Calculated properties

Within PBEsol+SOC, MnRhPd6 intermetallic [P4/mmm] (remark: doubtful) is found to have a magnetic moment of 0.0 μB/atom.
Within HISS, the zinc manganese oxide Zn3MnO4 [Pmmm] is found to have a magnetic moment of 0.0 μB/atom.
ordered Ta0.25Nb0.75Co2Al [Pm-3m] was studied in DFT (PBEsol), where its magnetic moment equals 0.5 μB/atom.
Within DFT-LDA, CrPS3 [C2/m] (lattice parameters set to CrPSe3 values) is found to have a magnetic moment of 0.6 μB/atom.
Within GAM, AgNiI4 [C2] (+3% shear strain between [010] and [100]) is found to have a magnetic moment of 0.0 μB/atom.
Within PBEsol+SOC, CoNi2Pd intermetallic [P4/mmm] is found to have a magnetic moment of 0.8 μB/atom.
Within HSEsol, alpha-TeVO4 [P21/c] is found to have a magnetic moment of 0.2 μB/atom.
Within HSE12s, Co8Ru [I4/mmm] (remark: doubtful: the cell isn't fully relaxed) is found to have a magnetic moment of 2.1 μB/atom.